SG4 run on Ba6PdN (#12), H_i^{0}, 32 atoms/cell finished: density of states within about 0.4 eV of the Fermi level = 0.999 states/eV per atom
r2SCAN+D3(BJ)-ATM run on zircon-type ScVO4 (I41/amd), (110) surface, 7.2 Å film finished: ionization energy = 8.01 eV
r²SCAN run on fcc ruthenium monohydride, (110) facet, 11.2-Å-thick slab finished: distance between the film's outermost nuclei = 9.858 Å, shortest distance between two atoms = 1.894 Å
optB88-vdW run on AuAl (P63/mcm), (0001) surface, 4.8 Å film (remark: doubtful) finished: density of states within about 0.2 eV of the Fermi level = 0.367 states/eV per atom
mBJ run on Be2ZnSe3 (Cc), Sb substituting for Se (site 1 of 3), 1 in 18 finished: net spin moment of the cell = 1 μB, largest spin moment on one atom = 0.265 μB
r²SCAN run on Cu6MnO8 (#139), Bi_Cu, on 1 of 12 sublattice sites finished: density of states within about 0.4 eV of the Fermi level = 0.249 states/eV per atom
AM05 run on Mg2Ti3In (Amm2) (remark: doubtful: it includes the strain energy of another functional's geometry) finished: energy of mixing from Ti5In and Mg5In in the Amm2 structure = 148 meV/atom
MACE-MPA-0 (machine-learned potential) run on Y2Ni6B (#225), (111) facet, 8.9-Å-thick slab finished: surface energy = 1.34 J/m²
HSE run on IrCo5 (#8) finished: density of states within about 0.2 eV of the Fermi level = 0.318 states/eV per atom, spin polarisation near the Fermi level = -16.74 %, largest spin moment on one atom = 2.085 μB
HSE run on KTeOF3 (#4) finished: calculated widest gap near the Fermi level = 5.990 eV, calculated gap between filled and empty levels = 5.990 eV
PBEsol+DMFT run on CuMn2Se4 (#227), Mn_Cu^{0}, 28 atoms/cell finished: largest lasting moment of a d shell in the paramagnet = 4.153 μB, largest instantaneous moment of a d shell = 4.239 μB
r2SCAN+D3(BJ) run on BaGaBO3F2 (#176), Zn_Ga, on 1 of 6 sublattice sites finished: substitution energy = 3.64 eV